formula  case  theory  Co 3d character of the excess-electron orbital in the relaxed anion [%]  C 2p character of the excess-electron orbital in the relaxed anion [%]  RMS orbital radius of the additional electron in the relaxed negative ion [angstrom]
gaseous CoCp(C2Me2)  name: (2-butyne)(cyclopentadienyl)cobalt  ωB97M-V//ωB97X-D3(BJ)  92  6  1.0